Calculated properties

r2SCAN gives crystalline HfZrC2 on amorphous HfSiO4 with 4.5 O/nm² between them (remark: a learned potential made the glass; this method failed its lab check) a WF_eff of 3.705 eV.
r2SCAN gives the Lu/amorphous ZrO$_2$ interface (remark: a learned potential made the glass; this method failed a lab check: effective work function on HfO₂) a WF_eff of 3.628 eV.
r2SCAN gives crystalline Ta3WN4 on amorphous ZrO2 with 7 O/nm² between them (remark: a learned potential made the glass; this method failed its lab check) a WF_eff of 4.969 eV.
r2SCAN predicts that the Ga$_3$Nb/amorphous SiO$_2$ interface (remark: a learned potential made the glass) has a WF_eff of 4.294 eV, a separated-electrode WF of 4.380 eV and an unrelaxed W$_{ad}$ of 0.060 J m⁻².
r2SCAN gives crystalline Hf3Al on amorphous ZrO2 with 2 O/nm² between them (remark: a learned potential made the glass; this method failed its lab check) a WF_eff of 3.743 eV.
r2SCAN predicts that the crystalline Ta$_3$Ag/amorphous Al$_2$O$_3$ interface, with 7 O/nm² at the interface (remark: a learned potential made the glass; this method failed its lab check) has a WF_eff of 4.170 eV.
r2SCAN gives the crystalline ZrC/amorphous Al$_2$O$_3$ interface, with 4.5 O/nm² at the interface (remark: a learned potential made the glass; this method failed its lab check) a WF_eff of 3.718 eV.
r2SCAN gives the Tl$_3$Hf/amorphous HfSiO$_4$ interface (remark: a learned potential made the glass; this method failed a lab check: effective work function on HfO₂) a WF_eff of 3.949 eV.
r2SCAN predicts that the largely disordered BeRe/amorphous Al$_2$O$_3$ interface (remark: a learned potential made the glass; this method failed its lab check) has a WF_eff of 4.196 eV.
r2SCAN predicts that the largely disordered La$_3$Cr/amorphous ZrO$_2$ interface, with 2 O/nm² at the interface (remark: a learned potential made the glass; this method failed its lab check) has a WF_eff of 3.472 eV.
r2SCAN predicts that the largely disordered AlHf/amorphous ZrO$_2$ interface (remark: a learned potential made the glass; this method failed its lab check) has a WF_eff of 3.635 eV.
r2SCAN gives the crystalline MoNbN$_2$/amorphous ZrO$_2$ interface, with 4.5 O/nm² at the interface (remark: a learned potential made the glass; this method failed its lab check) a WF_eff of 4.747 eV.
r2SCAN gives the Y$_3$Ta/amorphous HfO$_2$ interface (remark: a learned potential made the glass; this method failed a lab check: effective work function on HfO₂) a WF_eff of 3.410 eV.
r2SCAN predicts that the V$_3$Ta/amorphous Al$_2$O$_3$ interface (remark: a learned potential made the glass; this method failed a lab check: effective work function on HfO₂) has a WF_eff of 3.794 eV.
r2SCAN predicts that the crystalline Ti$_3$HfC$_4$/amorphous HfO$_2$ interface, with 4.5 O/nm² at the interface (remark: a learned potential made the glass; this method failed its lab check) has a WF_eff of 3.587 eV.
r2SCAN gives the LuTl/amorphous ZrO$_2$ interface (remark: a learned potential made the glass; this method failed a lab check: effective work function on HfO₂) a WF_eff of 3.562 eV.